Calculated properties

[G0W0@ωB97X-D3(BJ)//ωB97X-D3(BJ)] gaseous RuO2Br2, name: dibromodioxoruthenium (remark: not checked against measurements): BE of occupied level 7 (levels counted from the highest, degeneracies grouped) = 13.0 eV, BE of occupied level 8 (levels counted from the highest, degeneracies grouped) = 14.7 eV, BE of occupied level 9 (levels counted from the highest, degeneracies grouped) = 14.8 eV, BE of occupied level 10 (levels counted from the highest, degeneracies grouped) = 16.2 eV, BE of occupied level 11 (levels counted from the highest, degeneracies grouped) = 16.5 eV, BE of occupied level 12 (levels counted from the highest, degeneracies grouped) = 16.9 eV